DFT results

1. Ta3TiC4 (R-3m), (11-20) surface, 7.8 Å film: r²SCAN density of states within about 0.2 eV of the Fermi level 0.317 states/eV per atom